Calculated properties

| Formula | Symmetry | Case | Method | Remark | Result |
|---|---|---|---|---|---|
| Bi at the Cu(111)/3C-SiC(111) coincidence interface with Si-terminated SiC | - | solute coverage 1 atom per 0.72 nm², 13:9 coincidence cell, 13.9° rotation, SiC strained -1.4% and -1.4% | r2SCAN | not checked against measurements; an idealized interface, with no sites tried inside the SiC | solute segregation energy to the lowest-energy site from a substitutional site in bulk Cu (negative if bound) -0.65 eV |
| bare RuAl(110) | - | ordered monolayer of the carboxylic acid C3H6O2 (R-COOH → RCOO* + ½ H2, R = ethyl), 3.99 molecules per nm², 1 per cell | optB88-vdW on rev-vdW-DF2 geometries | not checked against measurements; r2SCAN+rVV10's magnetism here may be an artefact | SAM formation energy per molecule vs the unfunctionalized surface and gas-phase precursor (negative if exothermic) -1.55 eV |
| Pd substituting for Al at the (211) twin boundary in θ-CuAl2 | - | most stable site, one solute atom per 0.74 nm² | r2SCAN | - | nearest Al neighbor distance of the Pd solute 2.53 Å; nearest Cu neighbor distance of the Pd solute 2.72 Å; net atomic charge of the Pd solute (Bader) -1.72 e; Voronoi volume of the Pd solute 15.4 Å^3 |
| Ge dangling bond (backed by two Si and one Ge) with N in place of the Ge near the interface of SiO2 on relaxed Si0.5Ge0.5(001) | - | at a depth of 1.4 Å in the Si0.5Ge0.5 from interface 1 | HSE06 | one site in one model; one charge is only metastable; this method missed its lab check | (0/-1) charge transition level above the VBM of Si0.5Ge0.5 1.15 eV; (-1/-2) charge transition level above the VBM of Si0.5Ge0.5 1.17 eV |
| the gas-phase ligand exchange IrH(CO)4 + SiH3N(CH3)2 → Ir(N(CH3)2)(CO)4 + SiH4 | - | - | ωB97M-V on a saddle from the learned potential OrbMol-v2 | not checked against measurements; DFT didn't confirm this saddle | saddle-point electronic energy on the singlet PES relative to the reactant asymptote 255.0 kJ mol⁻¹ |
| indium zinc oxide (amorphous, 1 In per 5 Zn) | - | In atom (bonded to 6 O; to 5 O without the defect; 3.19 Å from the defect) at interstitial H (charge -1; as a hydroxyl; nearest metals Zn at 2.4 Å, Zn at 2.4 Å, Zn at 2.6 Å, Zn at 2.8 Å and In at 2.9 Å) | r2SCAN | not checked against measurements; a learned potential made the glass; it may ionize in a larger cell; metals trap two of the electrons, and in HSE06 such forms are almost never as stable as charge +1; without the cell's charged background, about 0.2 eV higher per unit of positive charge; with the core hole its sign may differ | In 1s binding energy shift in the initial-state approximation, relative to the In mean in the pristine film 0.26 eV; initial-state In 1s core-level binding energy shift relative to the same atom in the defect-free structure 0.00 eV |
| a Ge vacancy near the interface of SiO2 on relaxed Si0.25Ge0.75(001) | - | 4.7 Å into the Si0.25Ge0.75 from interface 2, at a site bonded to 3 Ge + 1 Si | r2SCAN | one site in one model; one charge is only metastable; a nearby site is lower; a lower state of another sort isn't counted; includes a wider rearrangement of the stack; the carrier is trapped on other atoms nearby; the same calculation in HSE06 missed its lab check | (+1/0) charge transition level above the VBM of Si0.25Ge0.75 -0.43 eV |
| Rh | Fm-3m | free-standing 3.08 nm thick (111) film, 14 atomic layers, with 8 H atoms/nm² adsorbed in an ordered layer on the top face | RPBE on rescaled r2SCAN geometries | this method missed its lab check on elements' work functions | (Φ_top + Φ_bottom)/2 5.02 eV |